Computed values

Mg3ZnCd2Te6 (P31m)
functional: TPSS
hole mass (harmonic mean over directions): 0.314 m_e

Ti3CN2 (C2/m), Nb substituting for Ti (site 1 of 2), 1 in 15
functional: PBEsol
substitution energy: 1.15 eV